Compound; Space group; Case; Functional; Remark; Result
anti-Ruddlesden-Popper Ca4Sb2O; -; constrained to the Ca4Bi2O lattice; PET-OMAD-S (machine-learned potential); without LO-TO splitting; top zone-centre optical mode 318 1/cm
triclinic AuO2F6; #2; +3% (001) biaxial strain; r²SCAN+D3(BJ); -; "E_strain 1.218 meV per atom; mean in-plane normal stress in the tension-positive convention 0.961 GPa"
tetragonal CdNi2La5Tm2; #127; -; DFT-PBE; -; mean atomic volume 29.2 Å3/atom
hexagonal ReMoS4; #187; at p = 1.5 GPa; DFT (LDA); -; calculated energy band gap 0.00 eV